Simulation summary

Hf2RuAl3 (R-3m), neutral Al-on-Hf antisite, 24-atom cell | LDA | electronic DOS in a window of about ±0.4 eV centered on the Fermi energy: 0.736 states/eV per atom
SrFeRhAs2 (I-4m2) | HSE06 | electronic DOS in a window of about ±0.4 eV centered on the Fermi energy: 0.304 states/eV per atom